Q: What does r2SCAN meta-GGA give for TaNbO<sub>5</sub> [Pm, monoclinic] (under 6 GPa)?
A: The lattice parameter a is 3.807 angstrom, the b-axis length is 3.824 angstrom, the c lattice constant is 6.740 angstrom, the density ρ is 6.233 g/cm3 and the mean nearest-neighbor separation is 1.905 angstrom.

Q: What does PBEsol+D3 give for HgZn4Se4Te [Imm2] (+2.4% biaxial strain in the (001) plane, other dimensions held)?
A: The calculated band-gap energy is 0.52 eV.